Computed values

Within rev-vdW-DF2, the band of the bend of OH bonded to Al and Si (mixed with the rock of CH3 bonded to Al; the lower in wavenumber of 2 such; one mode per cell) at the reacting site after the step O-SiMe3* + AlMe3 → O-AlMe2* + SiMe4 (earlier: SiMe3(NMe2) binds at O-H and loses NMe2 as HNMe2) on α-cristobalite SiO2(101) with 4.9 single silanols per nm² (1.6 nm² cell) (remark: such values missed their lab check in r2SCAN+rVV10; the product may have lower forms; less sure, as it couples to atoms that were held) is found to have a harmonic frequency ω of 561 cm-1.